Computed values

With r²SCAN-L, we obtain for Ga2MgSe4 (P-42m) an energy of formation of -0.9 eV per atom. With r²SCAN+D3(BJ), we obtain for MgOF (C2/m) an energy of formation of -2.8 eV per atom. With DFT-LDA, we obtain for ZnNa4As2 (R-3m) (remark: doubtful: it includes the strain energy of another functional's geometry) an energy of formation of -0.4 eV per atom. With RPA@r²SCAN, we obtain for InAuPd2 (P4/mmm) (remark: doubtful: it includes the strain energy of another functional's geometry) an energy of formation of -0.5 eV per atom. With N12, we obtain for ordered Mg0.5Zn0.5S (R-3m) an energy of formation of -0.7 eV per atom. With MS-B86bl, we obtain for AlCu2Rh (P4/mmm) an energy of formation of -0.5 eV per atom. With PET-OMAD-S (machine-learned potential), we obtain for In2Cu2TeS3 (C2) an energy of formation of -0.4 eV per atom. Calculations on Pt2Ta (Cmcm) with r²SCAN+SOC yield an energy of formation of -0.8 eV per atom. With DFT-LDA, we obtain for Ba2N2Br (C2/c) (remark: doubtful: it includes the strain energy of another functional's geometry) an energy of formation of -1.5 eV per atom. Calculations on GaPdBaSi2 (I4mm) with WC yield an energy of formation of -0.6 eV per atom. With MACE-MPA-0 (machine-learned potential), we obtain for In4P3Sb (P3m1) an energy of formation of -0.2 eV per atom. Calculations on RbLiGeF6 (P312) with GGA-PBEsol yield an energy of formation of -2.8 eV per atom.